First-principles data

Formula & Symmetry & System & Theory & Result & experimental value \\
\hline
In2GaBAs4 & I-42m & - & MACE-MPA-0 (machine-learned potential) & G_VRH 26.85 GPa; VRH-averaged elastic modulus E 70.47 GPa; single-crystal elastic constant C11 86.02 GPa; single-crystal elastic constant C12 45.74 GPa; single-crystal elastic constant C13 52.26 GPa; single-crystal elastic constant C33 92.27 GPa & - \\
ZrAu7 & Fm-3m & - & PET-OMat-S (machine-learned potential) & G_VRH 22.72 GPa; VRH-averaged elastic modulus E 64.85 GPa; single-crystal elastic constant C11 178.8 GPa; single-crystal elastic constant C12 133.7 GPa; single-crystal elastic constant C44 22.82 GPa; polycrystalline Poisson's ratio ν (Hill average) 0.427 & - \\
beta-MoNi4 & - & - & SevenNet-0 (machine-learned potential) & G_VRH 56.10 GPa; VRH-averaged elastic modulus E 154.9 GPa; single-crystal elastic constant C11 275.3 GPa; single-crystal elastic constant C12 180.5 GPa; single-crystal elastic constant C13 197.3 GPa; single-crystal elastic constant C33 246.3 GPa & Ni0.8Mo0.2 (alloy, Fm-3m): Young's modulus 189 GPa (film, electrodeposited, 29 wt% Mo, about 6 nm grains, nanoindentation) \\
SrCo2GeP & Fmm2 & Fmm2 order & MACE-MPA-0 (machine-learned potential) & G_VRH 34.55 GPa; VRH-averaged elastic modulus E 88.31 GPa; highest Γ-point phonon frequency of the simulation cell 346.3 1/cm; energy per atom referenced to the I4mm atomic arrangement 6.638 meV/atom; polycrystalline Poisson's ratio ν (Hill average) 0.278; longitudinal wave velocity of the polycrystalline aggregate 4.362 km s⁻¹ & - \\